r2SCAN run on rhombohedral TaMnAl (R-3m) finished: zz component of the Mn electric-field-gradient tensor in its principal axis system = -3.05 ×10²¹ V/m², η_Q(Mn) = 0.17, modulus of the manganese nuclear quadrupole coupling e²Qq/h = 24.3 MHz, highest pure quadrupole resonance frequency of manganese = 7.26 MHz
r2SCAN run on orthorhombic Hf3Nb2B6 (Cmmm) (remark: metallic, and in good metals electrons carry most of the heat) finished: Pugh's ductility index (B/G) = 1.19, longitudinal sound velocity = 7.03 km s⁻¹, S-wave velocity V_S = 4.43 km s⁻¹, v_m = 4.87 km s⁻¹, Debye temperature (Θ_D) = 642 K, minimum lattice thermal conductivity = 1.7 W/m·K
r2SCAN run on tetragonal Sc2FeZnC (P4/mmm) finished: shear modulus of elasticity = 77.3 GPa, Young's modulus = 189 GPa, Poisson's ratio (μ) = 0.22, volumetric mass density = 4.84 g/cc, K = 113 GPa, universal anisotropic index = 0.62
r2SCAN run on tetragonal Y5Ir2Au (I4/mcm) finished: Y–Ir nearest-neighbor distance = 2.84 Å, Y–Au nearest-neighbor distance = 3.22 Å
r²SCAN+rVV10 run on monoclinic C2H3CuO2 (P2_1/m) finished: formation energy = -0.6 eV/atom
r²SCAN+U run on tetragonal Sr4MnSnO8 (P4/mmm) finished: incompressibility = 131 GPa
HSE06 run on cubic MgNbRuIn (F-43m) finished: theoretical VBM–CBM gap = 1.0 eV
r²SCAN+rVV10 run on C14H14Mn2N2O16P2 (P-1) finished: incompressibility = 38 GPa